Q: What does r²SCAN+rVV10 give for a surface Si atom (bonded to 4 Ti and 2 Si, and to S of the adsorbate; level with the adsorbate-free surface's top heavy atom) beside intact adsorbed COS on TiSi$_2$(001) (Strukturbericht C54, clean surface) (areal coverage of 0.64 per square nanometer) (remark: the thin slab distorts; the surface is metastable, as it has a lower form; partly dissociated, with a bond stretched by over 18%)?
A: The shortest Si–Ti bond is 2.53 Å, the longest Si–Ti bond is 2.94 Å, the d$_{min}$(Si–Si) is 2.56 Å, the upper end of the Si–Si bond-length range is 2.58 Å and the Si(surface)-S(adsorbate) bond distance is 2.24 Å.